Computed values

With BEEF-vdW (Quantum ESPRESSO, free layers: 2, k points: 12, layers: 6), we obtain for an oxygen adlayer on an Ir(111) slab at +1% strain with the second metal layer replaced by Ru an O adatom adsorption energy (1/4 ML) of -1.48 eV and a work function shift at 1/4 ML coverage of 0.14 eV.